Simulation summary

Within rev-vdW-DF2, a 2D form of F2 Np1 O2 (bilayer, parallel stacking, O over F) is found to have a net magnetization of 0.20 μB/atom.
tetragonal Al1 Cu2 Ga1 S4 in #82 (superlattice with a 1 + 1 repeat) was studied in hybrid DFT (HSE06), where its V/N equals 18.8 Å³/atom.
Within DFT (PBEsol), rhombohedral Mo3 Sn2 V3 in #155 (superlattice with a 1 + 1 repeat) is found to have a K$_0$ of 209 GPa.
In8TeSeS2 in Pmm2 (2 + 2 superlattice) was studied in r²SCAN+SOC, where its theoretical electronic band gap equals 0.00 eV.